Crystal & Symmetry & Case & Theory & Result \\
\hline
MgPt4PdSb & P4/mmm & under biaxial strain of +1.5% in the (001) plane, other dimensions fixed & PBEsol+DMFT & largest lasting moment of a d shell in the paramagnet 0.015 μB; largest instantaneous moment of a d shell 0.661 μB; mass enhancement of the quasiparticles 1.005 \\
NiTlTe & C2/m & - & HISS & volume 25.2 Å³ per atom \\